Computed values

According to DFT (r2SCAN), Hg2Mg2SF6 in Fd-3m, cubic has a net magnetic moment μ of 0.00 μB/atom.
At the DFT-PBE level, Bi2MnSr in I4/mmm, tetragonal shows a net magnetic moment μ of 0.00 μB/atom.
At the r2SCAN+U level, VMnLiO4 in Imma, orthorhombic shows a band-edge d-orbital character (lesser of donor at the valence edge and acceptor at the conduction edge) of 48 %.
According to DFT (r2SCAN), GaMnSr2O5 in Cmc2_1, orthorhombic has a D_calc of 5.16 g/cm³, an energy above the lowest-energy combination of other phases of 45 meV/atom and a cohesive energy (E_coh) of 5.23 eV atom⁻¹.
According to DFT (r2SCAN), BaSrC2O6 in P2_1/m, monoclinic has a net magnetic moment μ of 0.00 μB/atom.
According to DFT (r2SCAN), MgC2 in P4_2/mnm, tetragonal has a high-frequency dielectric constant ε∞ (r2SCAN) of 3.91.
According to r2SCAN+rVV10, LiK2As3Te3O18 in P3, trigonal has a D_calc of 4.29 g/cm³, an energy above the lowest-energy combination of other phases of 24 meV/atom and a cohesive energy (E_coh) of 4.07 eV atom⁻¹.
According to DFT (r2SCAN), Hf8Ni2Al9 in P-6m2 has a D_calc of 9.09 g/cm³, an energy above the lowest-energy combination of other phases of 19 meV/atom, a cohesive energy (E_coh) of 5.39 eV atom⁻¹ and a total DOS at the Fermi energy of 0.51 per eV per atom.
At the r2SCAN+rVV10 level, Zr3N3I2Cl2 in P1, triclinic shows a net magnetic moment μ of 0.00 μB/atom.
At the r2SCAN+U level, Fe2V2O5(PO4)2 in C2 shows a net magnetic moment μ of 0.00 μB/atom.
At the DFT (r2SCAN) level, Cm2Mn2Ga in Immm, orthorhombic shows a volume per atom of 21.9 Å³ per atom.
At the DFT-PBE level, Mn2BiLaO6 in Pmn2_1, orthorhombic shows a formation energy from the elements of -2.00 eV atom⁻¹.
At the DFT (r2SCAN) level, CrMn2O6 in P4_2/mnm, tetragonal (remark: the magnetic order is undecided) shows a net magnetic moment μ of 0.00 μB/atom.
At the r2SCAN+D4 level, SF9As in P6_3, hexagonal shows a theoretical band gap of 6.13 eV.
At the r2SCAN+D4 level, PCl5 in P4/n shows a volume per atom of 26.3 Å³ per atom.
According to r2SCAN+U, Fe5Pb2O9 in C2/m, monoclinic has a D_calc of 6.03 g/cm³ and an energy above the lowest-energy combination of other phases of 62 meV/atom.